gallium nitride, Mn_Ga, defect conc. 1E20/cm3, q = +2, 2 unpaired e⁻, excl. free-carrier scattering by HSE06 (partly with r2SCAN force constants) + T-matrix and Boltzmann transport (remark: the same calculation in r2SCAN missed its lab check on dopants that give free carriers; the defect's scattering is probably a little low; leaves out scattering by the defect's spin or reorientation; the change in the bonds probably reaches beyond the atoms calculated; from a small supercell, whose images affect the defect strongly) -> mode-averaged phonon-defect scattering rate at ν = 1 THz 0.015 ns⁻¹, mode-averaged phonon-defect scattering rate at ν = 1.5 THz 0.089 ns⁻¹, mode-averaged phonon-defect scattering rate at ν = 2 THz 0.33 ns⁻¹, mode-averaged phonon-defect scattering rate at ν = 3 THz 2.3 ns⁻¹, mode-averaged phonon-defect scattering rate at ν = 4 THz 12 ns⁻¹, mode-averaged phonon-defect scattering rate at ν = 6 THz 59 ns⁻¹
Ga interstitial in a-Ru72B28, largest-void insertion with ionic relaxation, mean of the per-site values by RPBE on r2SCAN geometries (remark: the same calculation in r2SCAN missed its lab check; a learned potential made the glass; other atoms move most in some hops; single hops understate the barrier to diffusion) -> E_m of the easiest single hop 1.53 eV
monoclinic ZrO2 (space group P21/c), Ga on Zr's site next to Ta on Zr's site, charge -1, spin 1/2, about C1 symmetry, nucleus: O with 1 Ga at 2.07 Å, 2 Zr at 2.17 to 2.42 Å and 1 Ta at 2.22 Å, 2.22 Å from the atom with the most spin by DD-PBE0 on HSE06 geometries -> isotropic hyperfine parameter a for ¹⁷O -0.03 MHz, anisotropic ¹⁷O hyperfine coupling constant b (A∥ = a + 2b) -3.20 MHz, ¹⁷O NQCC -2.53 MHz, spin density integrated over the atom's Voronoi cell 0.030 electrons
aluminum nitride, Mn_Al, charge 0, spin 2, about C3v symmetry, nucleus: Al with 4 N at 1.89 to 1.90 Å, 4.35 Å from the atom with the most spin, mean of 3 alike by HSE06 -> e²qQ/h of ²⁷Al 1.60 MHz, η_Q 0.10, spin density integrated over the atom's Voronoi cell 0.000 electrons